Calculated properties

* TaTc (space group Pm-3m): r2SCAN meta-GGA Ta 5d PDOS per atom integrated over occupied states 3.8, band center ε_5d − EF of occupied Ta states -3.05 eV, Tc 4d PDOS per atom integrated over occupied states 6.2, band center ε_4d − EF of occupied Tc states -2.79 eV